When the B1 silver monochloride(001) surface (film 8.2 angstroms in thickness) is calculated with MACE-MPA-0 (machine-learned potential), the surface energy is 0.15 J/m2.

When the (010) surface of Pd5Se (C2/m) (8.7 Å film) is calculated with r²SCAN, the work function is 4.96 eV.

We ran r²SCAN on a neutral Bi vacancy defect in bismuth monophosphide (P2/m, No. 10) (supercell size: 32 atoms, chemical potential limit: Bi-rich) and found that its defect formation energy is 1.60 eV.

When Nb at the W position in MnRu₂W (Fm3̄m, No. 225) (1 out of 8) is calculated with PBEsol, the lattice constant a is 6.075 Å, the mean distance from the doped site to its 8 nearest neighbours is 2.654 Å and the change in volume per atom is 0.317 %.